Calculated properties

Task: estimate the r²SCAN on r²SCAN+rVV10 geometries result for a surface Ge atom (bonded to 3 Ge, and to C of the adsorbate; 0.4 Å below the adsorbate-free surface's top heavy atom) beside reacted AlEt3 (split into C4H10Al (on Ge) and C2H5 (on Ge)) on clean Ge(100)-p(2×2) surface with asymmetric dimers (0.78 nm⁻² coverage) (remark: other products may be lower).
Answer: net Bader charge of the germanium atom in the ground state 0.38 e and Ge Bader charge (core-hole state, incl. hole charge) 0.05 e